First-principles data

Compound, Symmetry, Theory, Result
trigonal magnesium mercury zinc sulfide (Mg3Hg2ZnS6), "P3m1, no. 156", MS0, mh* (harmonic average over directions) 0.421 m0
ZnInGaS3Te, P1, r²SCAN, mh* (harmonic average over directions) 0.468 m0; maximum zone-centre phonon frequency ω_max of the modelled cell 338.0 cm⁻¹